Computed values

According to HSEsol, ordered Cu₃NbTe₃.₇₅S₀.₂₅ (R3m) has a theoretical band-gap energy of 1.5 eV.